Computed values

compound & symmetry & case & functional & remark & result & experiment \\
\hline
Cu$_{2}$ScInW$_{4}$O$_{16}$ & C2 & - & PBEsol & - & harmonic average of the effective mass of holes over crystal directions 1.955 m_0; ΔH$_{mix}$ relative to CuInW$_{2}$O$_{8}$ (C2/c) and CuScW$_{2}$O$_{8}$ (C2/c) 0.567 meV atom⁻¹ & - \\
CdMg$_{2}$ZnS$_{3}$Se & Cm & - & PBEsol & - & harmonic average of the effective mass of holes over crystal directions 0.479 m_0; largest normal-mode wavenumber at the simulation cell's Brillouin-zone center 341.0 cm-1; ΔH$_{mix}$ relative to CdZn$_{3}$S$_{3}$Se (R3m) and CdMg$_{3}$S$_{3}$Se (R3m) 5.479 meV atom⁻¹ & - \\
CsKH2F4 & I422 & - & PBEsol & - & harmonic average of the effective mass of holes over crystal directions 2.945 m_0; largest normal-mode wavenumber at the simulation cell's Brillouin-zone center 1634 cm-1; ΔH$_{mix}$ relative to CsHF$_{2}$ (I4/mcm) and KHF$_{2}$ (I4/mcm) 23.27 meV atom⁻¹ & - \\
Mg4SnSiO8 & F-43m & - & PBEsol & doubtful & harmonic average of the effective mass of holes over crystal directions 3.466 m_0 & - \\
BiSbI6 & R3 & - & PBE+D3 & - & harmonic average of the effective mass of holes over crystal directions 1.324 m_0 & - \\
BiSbSe$_{2}$Te & R3m & - & r2SCAN+D3(BJ) & - & harmonic average of the effective mass of holes over crystal directions 0.304 m_0 & - \\
W$_{4}$Se$_{7}$S & R3m & two-dimensional (2D) nanosheet, 2 layers thick & LDA & - & harmonic average of the effective mass of holes over crystal directions 1.163 m_0 & - \\
BN & P$\bar{6}$m2 & two-dimensional (2D) nanosheet, 4 layers thick & vdW-DF-cx & - & harmonic average of the effective mass of holes over crystal directions 0.936 m_0 & - \\
Sn3GeSe8 & P2/m & - & revPBE+D3(BJ) & doubtful & harmonic average of the effective mass of holes over crystal directions 0.446 m_0 & - \\
HfZrCl$_{8}$ & P2 & - & PBE+D3(BJ) & doubtful & harmonic average of the effective mass of holes over crystal directions 2.105 m_0 & - \\
LiBiO$_{3}$ & R$\bar{3}$ & - & PBEsol & - & harmonic average of the effective mass of holes over crystal directions 2.832 m_0 & - \\
Hf$_{3}$SeS$_{5}$ & P31m & - & rev-vdW-DF2 & - & harmonic average of the effective mass of holes over crystal directions 0.604 m_0; polycrystalline shear modulus in the Voigt-Reuss-Hill approximation 29.30 GPa; modulus of elasticity (Hill average) 71.42 GPa; largest normal-mode wavenumber at the simulation cell's Brillouin-zone center 323.8 cm-1; ΔH$_{mix}$ relative to HfSe$_{2}$ (P$\bar{3}$m1) and HfS$_{2}$ (P$\bar{3}$m1) 2.256 meV atom⁻¹; Poisson's ratio ν$_{H}$ in the Hill approximation 0.218 & - \\
Se2S & C2 & - & rev-vdW-DF2 & doubtful & harmonic average of the effective mass of holes over crystal directions 0.328 m_0 & - \\
InAlO$_{3}$ & R3c & - & LDA & - & harmonic average of the effective mass of holes over crystal directions 2.708 m_0 & - \\
InGaS$_{2}$ & P3m1 & - & LDA & - & harmonic average of the effective mass of holes over crystal directions 0.245 m_0 & - \\
H$_{4}$MnO$_{2}$BrCl & Cm & - & r2SCAN & not the ground state; doubtful & harmonic average of the effective mass of holes over crystal directions 1.673 m_0 & - \\
SrZrO$_{2}$ & R3m & - & r2SCAN & doubtful & harmonic average of the effective mass of holes over crystal directions 1.394 m_0 & - \\
Cd2HgZn2Se4S & Cm & - & PBE & - & harmonic average of the effective mass of holes over crystal directions 0.113 m_0; ΔH$_{mix}$ relative to Cd$_{2}$HgZn$_{2}$S$_{5}$ (Cm) and Cd$_{2}$HgZn$_{2}$Se$_{5}$ (Cm) 2.632 meV atom⁻¹ & - \\
Sr3ZrHf2O9 & Cmmm & - & r2SCAN & doubtful & harmonic average of the effective mass of holes over crystal directions 1.257 m_0 & - \\
Cs$_{2}$InAlBrCl$_{5}$ & I4mm & - & PBE & doubtful & harmonic average of the effective mass of holes over crystal directions 1.116 m_0 & - \\
Sb$_{2}$AsPO$_{8}$ & - & two-dimensional (2D) nanosheet & PBEsol & doubtful & harmonic average of the effective mass of holes over crystal directions 0.743 m_0 & - \\
Al$_{2}$Ga$_{2}$NAs$_{3}$ & C2 & - & rev-vdW-DF2 & - & harmonic average of the effective mass of holes over crystal directions 0.110 m_0 & - \\
MgCdZnO$_{3}$ & P3m1 & - & PBEsol & doubtful & harmonic average of the effective mass of holes over crystal directions 1.076 m_0 & - \\
YSc2Al3N6 & P2/m & - & PBEsol & - & harmonic average of the effective mass of holes over crystal directions 0.301 m_0 & - \\
Y$_{2}$BiSb$_{3}$O$_{8}$Br$_{2}$ & I4mm & - & PBEsol & - & harmonic average of the effective mass of holes over crystal directions 0.820 m_0; largest normal-mode wavenumber at the simulation cell's Brillouin-zone center 555.3 cm-1; ΔH$_{mix}$ relative to YBi$_{2}$O$_{4}$Br (P4/mmm) and YSb$_{2}$O$_{4}$Br (P4/mmm) -7.337 meV atom⁻¹ & - \\
Mn$_{2}$NbVO$_{7}$ & Cm & - & PBEsol & - & harmonic average of the effective mass of holes over crystal directions 1.206 m_0; polycrystalline shear modulus in the Voigt-Reuss-Hill approximation 32.78 GPa; modulus of elasticity (Hill average) 89.29 GPa; largest normal-mode wavenumber at the simulation cell's Brillouin-zone center 846.5 cm-1; largest atomic spin magnetic moment 3.792 μ_B; ΔH$_{mix}$ relative to Mn$_{2}$V$_{2}$O$_{7}$ (C2/m) and Mn$_{2}$Nb$_{2}$O$_{7}$ (C2/m) 0.890 meV atom⁻¹ & - \\
MgCd$_{2}$ZnTe$_{4}$ & I$\bar{4}$ & - & PBE & - & harmonic average of the effective mass of holes over crystal directions 0.206 m_0 & - \\
CsInTe$_{3}$ & P2$_{1}$/c & - & PBEsol & - & harmonic average of the effective mass of holes over crystal directions 1.095 m_0 & - \\
H2Zn4AsPO10 & P1 & - & LDA & - & harmonic average of the effective mass of holes over crystal directions 2.546 m_0; ΔH$_{mix}$ relative to HZn$_{2}$PO$_{5}$ (P$\bar{1}$) and HZn$_{2}$AsO$_{5}$ (P$\bar{1}$) 2.441 meV atom⁻¹ & - \\
BiSbTe$_{3}$ & R3m & - & r2SCAN+rVV10 & - & harmonic average of the effective mass of holes over crystal directions 0.131 m_0 & BiSbTe3 (R-3m): hole mass = 0.14 m_e (single crystal, cyclotron mass, p-type metallic sample, Shubnikov-de Haas oscillations) \\
BaPbZrSnO$_{6}$ & Pmm2 & - & r2SCAN & - & harmonic average of the effective mass of holes over crystal directions 0.706 m_0 & - \\
beta-GaS & P6$_{3}$/mmc & two-dimensional (2D) nanosheet, 1-layer slab & LDA & - & harmonic average of the effective mass of holes over crystal directions 2.366 m_0 & - \\